Calculated properties

Ba2AgMg4Al3 (P-4m2) was studied in LDA, where its density of states within about 0.2 eV of the Fermi level equals 0.617 states/eV per atom.
Within PBEsol, Eu3HgSTe3 (R3m) (+3% biaxial strain in the (11-20) plane) is found to have a density of states within about 0.2 eV of the Fermi level of 1.969 states/eV per atom, a spin polarisation near the Fermi level of 91.05 %, a largest spin moment on one atom of 6.800 μB, an energy relative to the unstrained cell of 10.88 meV/atom and a mean in-plane stress, positive in tension of 1.932 GPa.